Compound; Symmetry; Functional; Result
Ru3Co; Immm; GGA-PBEsol; "mass per unit volume 11.72 g cm⁻³; ⟨d_NN⟩ 2.430 Å; unit-cell parameter a 2.699 Å; lattice constant b 4.267 Å; lattice constant c 8.913 Å; average distance from the Co site to its 14 nearest neighbors 2.725 Å"
Cd5S4Se; R3m; GGA-PBE; "mass per unit volume 4.765 g cm⁻³; ⟨d_NN⟩ 2.578 Å; unit-cell parameter a 4.231 Å; lattice constant c 51.87 Å; average distance from the Cd site to its 4 nearest neighbors 2.593 Å"